First-principles data

At the GGA-PBE level, a thin (100)-oriented layer of titania (approximately 12 Å thick, with Se on the outermost O sites) shows an electron affinity (EA) of 5.29 eV.
At the HSEsol level, a nanosheet of boron arsenide (P6_3/mmc, no. 194) (3-layer) shows an electron affinity (EA) of 4.92 eV.
At the DFT-LDA level, the (010) surface of BaAg2TiS4 (I222) (3.5 Å film) shows an electron affinity (EA) of 4.40 eV.
According to r²SCAN, a nanosheet of BiSbSeTe2 (R3m, no. 160) (2-layer) (remark: doubtful) has an electron affinity (EA) of 4.32 eV.
According to r²SCAN, the InGaAl2P4(11-20) surface (R3m, no. 160) (film thickness 9.8 Å) has an electron affinity (EA) of 4.42 eV.
Experiment gives BN (cubic, F-43m) an electron affinity of -0.3 eV. At the DFT-LDA level, a nanosheet of rhombohedral boron nitride (1-layer) shows an electron affinity (EA) of 1.45 eV.
At the SCAN level, the K2PtSi2(11-20) surface (P-3m1, no. 164) (film thickness 5.7 Å) shows an electron affinity (EA) of 2.58 eV.
According to PBE+D3, the chalcopyrite copper aluminum sulfide(110) surface (I-42d, no. 122) (film thickness 9.4 Å) has an electron affinity (EA) of 4.04 eV.
At the HSE06@PBE level, the GeSi5(100) surface (Imm2, no. 44) (slab thickness 7.8 Å, H-passivated) shows an electron affinity (EA) of 3.20 eV.
At the r²SCAN+rVV10 level, a nanosheet of platinum(IV) sulfide (P-3m1, no. 164) (4-layer) shows an electron affinity (EA) of 5.00 eV.
At the HSE06@PBE level, a nanosheet of Sn3S4Se2 (C2/m, no. 12) (1-layer) shows an electron affinity (EA) of 4.98 eV.
According to GGA-PBE, the (11-20) surface of Ga2Al3Sb5 (R3m) (4.4 Å film) has an electron affinity (EA) of 3.75 eV.